## cubic Y2O3, Hf at the Y position paired with a native O interstitial (Hf_Y–O_i), charge 0, spin 1/2, on the Y site with 6 O at a mean 2.28 Å, about C1 symmetry, nucleus: Y with 6 O at 2.25 to 2.30 Å, 4.15 Å from the atom with the most spin
PBEsol on HSE06 geometries results
remark: this charge is never the stable one; the isotropic part lacks core polarization
isotropic HFCC of ⁸⁹Y: -3.28 MHz
⁸⁹Y dipolar hyperfine coupling constant T (A∥ = A_iso + 2T): -1.75 MHz